## gaseous [AlF3]2, name: aluminium trifluoride dimer
binary-encounter-Bethe (BEB) theory on G0W0 levels//ωB97X-D3(BJ) results
remark: not checked against measurements
20 eV total electron ionisation (EI) cross-section: 1.10 Å²
30 eV total electron ionisation (EI) cross-section: 4.36 Å²
50 eV total electron ionisation (EI) cross-section: 8.01 Å²
70 eV total electron ionisation (EI) cross-section: 9.62 Å²
100 eV total electron ionisation (EI) cross-section: 10.4 Å²
200 eV total electron ionisation (EI) cross-section: 9.63 Å²